## anatase TiO2 with 1 Be for Ti and 1 W for Ti in 16 formula units, lowest arrangement found, stress-free, space group P1
r2SCAN+rVV10 results
remark: not checked against measurements
ECoN(W): 5.3
greatest distance of any W atom from its ideal site: 0.21 angstrom
average distance from Be to its bonded neighbors: 1.567 angstrom
shortest bond distance involving beryllium: 1.558 angstrom
ECoN(Be): 3
greatest distance of any Be atom from its ideal site: 0.87 angstrom

## t-phase Hf0.5Zr0.5O2 (space group P42/nmc) with 6.25 cation% Ba and 6.25 cation% W, fully relaxed, single Hf14Zr14Ba2W2O64 SQS
r2SCAN+rVV10 results
remark: the tetragonal cell is distorted, and is tetragonal only on average
ECN of W: 4.7
mean bond length at W sites: 1.862 angstrom
ECN of O: 3.0
mean bond length at O sites: 2.116 angstrom